DFT results

crystal; symmetry; method; heat of formation [eV atom⁻¹]
Li3ZnMoO5; P-1; r2SCAN; -2.1